Computed values

With r2SCAN+rVV10, we obtain for AlBPSb (Pm) a density of states within about 0.2 eV of the Fermi level of 0.088 states/eV per atom.

Calculations on ZnSnSCl2 (Cmcm) (+0.8% uniaxial strain along [001]) with r2SCAN+rVV10 yield a longest distance from Sn to its first shell of neighbours of 2.843 Å and a mean transverse strain of -0.241 %.

With r2SCAN, we obtain for SnAgPd2 (Pmmm) a volume of 16.9 Å³/atom.

With r2SCAN, we obtain for Ru5MoSi4 (P4/mmm) a lowest optical phonon at the zone centre (negative if imaginary) of 53.59 cm⁻¹.

With HSE06, we obtain for VCu (Pm-3m) a volume of 12.7 Å³/atom.

Calculations on Cu2NiBa (R3m) (biaxial ε_∥ = -1%, (0001) plane) with r2SCAN yield a volume of 20.2 Å³/atom.

With HSE06, we obtain for AlCoMg2 (P6_3/mmc) a lowest optical phonon at the zone centre (negative if imaginary) of 101.9 cm⁻¹.

Calculations on ScHgCsF6 (P312) (in the CsHgGaF6 lattice) with OFR2 (remark: doubtful) yield a hole mass (harmonic mean over directions) of 7.069 m_e.

Calculations on Cu3Au-type SnPd3 (biaxial ε_∥ = -1.5%, (111) plane) with PBEsol yield a reflectance at 589 nm of 67.79 %, a refractive index at 589 nm of 3.471, an extinction coefficient at 589 nm of 4.808, a refractive index at 193 nm of 1.558 and an extinction coefficient at 193 nm of 1.793.

With PET-OMat-S (machine-learned potential), we obtain for NbSbTe (P4/nmm) a formation energy of -0.04 eV/atom.

With RPA@r2SCAN, we obtain for Cr2N (I41/amd) a formation energy of -0.34 eV/atom. In the lab, Cr2N (P-31m) shows a formation enthalpy of -27.3 kcal/mol, or -0.395 eV/atom (298 K).

With HSE06, we obtain for Mn3HgS4 (Pmm2) (remark: not the ground state) a largest spin moment on one atom of 4.534 μB.